α-cristobalite SiO2(101) with 2.4 OSiMe3 and 2.4 OH per nm², surface Si atom (bonded to O and 2 C, and to O of the adsorbate; 1.4 Å below the adsorbate-free surface's top heavy atom) beside reacted SO2 (turned into CH3O2S (with CH3 from the slab, on Si)), coverage 0.61 per nm² by r²SCAN+rVV10 (remark: one of several forms of this termination; other products may be lower) => d_Si-O 1.65 Å, smallest bonded Si–C distance 1.84 Å, longest Si-C bond distance 1.85 Å, surface–adsorbate Si–O bond length 1.68 Å